[r²SCAN] BaRh2Si9 [C2/c], (021) surface, ending in Si over BaRh, from the bulk band edges: electron affinity (EA) = 3.8 eV
[HSE] aluminum chromium selenide AlCr5Se8 [F-43m], (111) facet, terminated by half a plane of Cr, with Cr and 4 Se beneath, from the bulk band edges: electron affinity (EA) = 4.3 eV
[r²SCAN+rVV10] Sr2AlGeP(001) surface [P2_1/m], Sr-terminated, with Ge beneath, from the bulk band edges: electron affinity (EA) = 1.7 eV
[HSE] magnesium cadmium telluride MgCdTe2 [R3m], (11-20) facet, MgCdTe2-terminated, with MgCdTe2 beneath, from the bulk band edges: electron affinity (EA) = 3.8 eV
[HSE] AgNO2 [Imm2], (100) surface, ending in AgNO2 over AgNO2, from the bulk band edges: electron affinity (EA) = 3.8 eV
[r²SCAN] lutetium tungsten oxide Lu2WO6 [P2/c], (10-1) facet, terminated by 2 O, with W beneath, from the bulk band edges: electron affinity (EA) = 4.3 eV
[HSE] cesium technetium fluoride Cs2TcF6 [P-3m1], (01-11) facet, terminated by 2 F, with F beneath, from the bulk band edges: electron affinity (EA) = 3.1 eV
[HSE] GaSbS3 [Pnma], (111) surface, ending in S over Sb, S and S, from the bulk band edges: electron affinity (EA) = 4.6 eV
[r²SCAN+rVV10] barium lanthanum indium telluride Ba2LaInTe5 [Cmc2_1], (100) facet, Ba2LaInTe5-terminated, with Ba2LaInTe5 beneath, from the bulk band edges: electron affinity (EA) = 3.8 eV
[r²SCAN+rVV10] barium telluride BaTe2 [I4/mcm], (101) facet, Te-terminated, with Ba beneath, from the bulk band edges: electron affinity (EA) = 3.2 eV
[r²SCAN+rVV10] lanthanum bismuth selenide La3BiSe6 [Cmc2_1], (010) facet, Bi-terminated, with 3 Se and 3 La beneath, from the bulk band edges: electron affinity (EA) = 4.3 eV
[HSE] strontium silver iridium oxide Sr2AgIrO6 [P-1], (100) facet, O-terminated, with O and O beneath, from the bulk band edges: electron affinity (EA) = 4.7 eV
[HSE] murdochite-type Mg6MnO8(100) surface, O-terminated, with Mg4O2 beneath, from the bulk band edges: electron affinity (EA) = 2.1 eV
[HSE] strontium rhodium oxide SrRh2O6 [P-31m], (10-11) facet, terminated by 2 O, with Rh beneath, from the bulk band edges: electron affinity (EA) = 5.5 eV
[HSE] Ba7Zr(BO3)6 [R-3], (10-11) surface, ending in BO over O, from the bulk band edges: electron affinity (EA) = 0.9 eV
[HSE] Sr3Se2S(103) surface [Immm], Sr3Se2S-terminated, with Sr3Se2S beneath, from the bulk band edges: electron affinity (EA) = 1.9 eV
[HSE] NaAlF4 [Cmcm], (100) surface, ending in NaAlF4 over NaAlF4, from the bulk band edges: electron affinity (EA) = 0.4 eV
[r²SCAN+rVV10] Tl2PtCl6 [Fm-3m], (110) surface, ending in 2 Cl over Tl2PtCl2, from the bulk band edges: electron affinity (EA) = 5.6 eV
[r²SCAN] bismuth copper oxide BiCuO3 [Pnma], (001) facet, terminated by Bi (out of Bi2Cu2), with 2 O, O, BiCu2 (out of Bi2Cu2) and O beneath, from the bulk band edges: electron affinity (EA) = 3.0 eV
[r²SCAN+U] calcite-type FeBO3(10-11) surface, terminated by half a plane of Fe, with O beneath, from the bulk band edges: electron affinity (EA) = 5.4 eV
[HSE] C22H18CuN10O14S4(001) surface [P-1], terminated by O (out of OH), with H, N, O (out of ON), O, half a plane of C, C, N (out of NH), half a plane of C, O, CO, ONH, CO (out of COH) and C beneath, from the bulk band edges: electron affinity (EA) = 4.8 eV
[r²SCAN+U] copper nickel oxide CuNi3O4 [Cmmm], (010) facet, O-terminated, with 2 Ni beneath, from the bulk band edges: electron affinity (EA) = 4.0 eV
[HSE] platinum selenide PtSe2 [R-3m], (0001) facet, Se-terminated, with Pt, Se and Se beneath, from the bulk band edges: electron affinity (EA) = 4.7 eV
[HSE] barium strontium oxide Ba2SrO3 [P-3m1], (10-11) facet, terminated by half a plane of Ba, with O and Ba beneath, from the bulk band edges: electron affinity (EA) = -0.2 eV
[r²SCAN+U] Cu3Cr4(PO4)6(01-1) surface [P-1], O-terminated, with half a plane of O, Cu and PO2 beneath, from the bulk band edges: electron affinity (EA) = 5.8 eV
[HSE] bismuth copper oxide BiCu2O4 [I4_1/a], (211) facet, Cu-terminated, with O beneath, from the bulk band edges: electron affinity (EA) = 4.5 eV
[r²SCAN] magnesium tin oxide MgSn2O3 [Pnma], (001) facet, O-terminated, with Sn beneath, from the bulk band edges: electron affinity (EA) = 3.6 eV
[r²SCAN+rVV10] lithium niobium oxide Li2Nb4O11 [C2/m], (40-1) facet, O-terminated, with Li (out of LiO), half a plane of Nb, 2 O, O (out of LiO) and Nb beneath, from the bulk band edges: electron affinity (EA) = 4.4 eV
[HSE] 2H-CuInO2 [P63/mmc], (10-12) surface, ending in O over CuO, from the bulk band edges: electron affinity (EA) = 4.0 eV
[r²SCAN] rock-salt NdN(100) surface, NdN-terminated, with NdN beneath, from the bulk band edges (remark: 4f levels left out): electron affinity (EA) = 3.0 eV
[r²SCAN] Zn8Se7S(100) surface [F-43m], terminated by half a plane of Zn, with 4 Se beneath, from the bulk band edges: electron affinity (EA) = 3.7 eV
[HSE] CaSeO3(100) surface [P2_1/c], O-terminated, with Se beneath, from the bulk band edges: electron affinity (EA) = 0.9 eV